DFT results

## InSeF [C2/m, No. 12], two-dimensional crystal, thickness 1 layer
rev-vdW-DF2 results
electron affinity: 4.59 eV

## Bi2CaLi2Na2(11-20) [R-3m, No. 166], 12.3 Å thick film
LDA results
electron affinity: 3.47 eV

## ZnHgTe2(100) [Pna21, No. 33], 11.5 Å thick film
PBEsol results
electron affinity: 4.11 eV

## Re2ZnO8 [P-3m1, No. 164], two-dimensional crystal, 2-layer-thick film
LDA results
electron affinity: 5.11 eV

## In3NP2(010) [Imm2, No. 44], 11.9 Å thick film
r2SCAN results
electron affinity: 5.09 eV

## HgGaTeI [P3m1], sheet, 2 layers
r²SCAN+D3(BJ) results
remark: doubtful
electron affinity: 3.71 eV

## RbGeF2Cl [P21/m], (010) surface, 15.0 Å film
vdW-DF-C09 results
electron affinity: 2.19 eV

## Sb4SSeTe4, sheet
revTPSS results
remark: doubtful
electron affinity: 4.01 eV